Computed values

* SiGeC14 in Imm2, no. 44, +3% biaxial strain in the (001) plane: PBEsol+D3(BJ) calculated band gap 1.4 eV